Simulation summary

RuCp2 adsorbed on Ru(0001) precovered with 7.5 NH per nm² (1.59 nm² cell) was studied in optB88-vdW//rev-vdW-DF2 (remark: the same calculation in rev-vdW-DF2 missed its lab check on clean surfaces; it binds differently on the clean surface), where its change in adsorption energy relative to the clean surface (positive = weaker binding) equals 0.10 eV.
Within RPBE//rev-vdW-DF2, Ir(acac)3 adsorbed on Ir(111) precovered with 3.7 NH per nm² (1.61 nm² cell, acac: acetylacetonate) (remark: the same calculation in rev-vdW-DF2 missed its lab check on clean surfaces; the search may have missed a lower arrangement of the layer; it binds differently on the clean surface) is found to have a change in adsorption energy relative to the clean surface (positive = weaker binding) of -1.18 eV.